Calculated properties

gaseous AsH2(OSiMe3), name: (trimethylsiloxy)arsine
functional: ωB97X-D3(BJ)
center-to-ligand As-H separation: 1.531 angstrom
R_As–O: 1.777 angstrom
bond angle ∠(H–As–H): 91 degrees
smallest angle subtended at arsenic by its hydrogen and oxygen neighbours: 98 degrees
θ_max(H–As–O): 99 degrees

gaseous AsHMe2⁺, doublet, cation of: dimethylarsine
functional: ωB97X-D3(BJ)
center-to-ligand As-H separation: 1.499 angstrom
center-to-ligand As-C separation: 1.914 angstrom
bond angle ∠(C–As–C): 114 degrees
bond angle ∠(C–As–H): 111 degrees

gaseous AsH2Me, name: methylarsine
functional: ωB97X-D3(BJ)
center-to-ligand As-H separation: 1.519 angstrom
R_As–C: 1.968 angstrom
bond angle ∠(C–As–H): 96 degrees
bond angle ∠(H–As–H): 93 degrees

gaseous AsH(iPr), name: hydrido(isopropyl)arsenic
functional: ωB97X-D3(BJ)
center-to-ligand As-H separation: 1.526 angstrom
center-to-ligand As-C separation: 1.972 angstrom
bond angle ∠(C–As–H): 93 degrees

gaseous AsH2Et
functional: PBE0-D3(BJ)
R(As-H), central atom-ligand: 1.522 angstrom
R(As-C), central atom-ligand: 1.975 angstrom
IAO partial charge of the central As atom: 0.20 e
Bader charge of the central As atom: 0.81 e

gaseous AsH2(OtBu), name: (tert-butoxy)arsine
functional: ωB97X-D3(BJ)
center-to-ligand As-H separation: 1.531 angstrom
R_As–O: 1.779 angstrom
bond angle ∠(H–As–H): 91 degrees
bond angle ∠(H–As–O): 100 degrees

gaseous AsH2(vinyl)
functional: PBE0-D3(BJ)
R(As-H), central atom-ligand: 1.522 angstrom
R(As-C), central atom-ligand: 1.943 angstrom
IAO partial charge of the central As atom: 0.21 e
Bader charge of the central As atom: 0.86 e

gaseous AsH2Cl
functional: PBE0-D3(BJ)
R(As-H), central atom-ligand: 1.523 angstrom
R(As-Cl), central atom-ligand: 2.188 angstrom
IAO partial charge of the central As atom: 0.34 e
Bader charge of the central As atom: 1.01 e

gaseous AsH(OMe), name: hydrido(methoxo)arsenic
functional: ωB97X-D3(BJ)
center-to-ligand As-H separation: 1.534 angstrom
R_As–O: 1.776 angstrom
bond angle ∠(H–As–O): 96 degrees

gaseous AsH2(SiH3)⁻, doublet, anion of: (silyl)arsine
functional: ωB97X-D3(BJ)
remark: the ion is at best metastable
center-to-ligand As-H separation: 1.522 angstrom
R_As–Si: 2.689 angstrom
bond angle ∠(H–As–H): 92 degrees
bond angle ∠(H–As–Si): 95 degrees

gaseous AsH(OH)⁺, singlet, cation of: hydrido(hydroxo)arsenic
functional: ωB97X-D3(BJ)
center-to-ligand As-H separation: 1.523 angstrom
R_As–O: 1.695 angstrom
bond angle ∠(H–As–O): 92 degrees

gaseous AsHF⁻, singlet, anion of: fluorohydridoarsenic
functional: ωB97X-D3(BJ)
R_As–H: 1.539 angstrom
R_As–F: 1.849 angstrom
bond angle ∠(F–As–H): 93 degrees

gaseous AsHF⁺, singlet, cation of: fluorohydridoarsenic
functional: ωB97X-D3(BJ)
R_As–H: 1.532 angstrom
R_As–F: 1.669 angstrom
bond angle ∠(F–As–H): 95 degrees

gaseous AsH2(OEt), name: ethoxyarsine
functional: ωB97X-D3(BJ)
center-to-ligand As-H separation: 1.531 angstrom
R_As–O: 1.781 angstrom
bond angle ∠(H–As–H): 91 degrees
bond angle ∠(H–As–O): 98 degrees